DFT results

- Fe5Pt3PdNi (space group P4mm): EAM (force field) lowest ω$_{opt}$(Γ) (< 0 if imaginary) 44.96 cm-1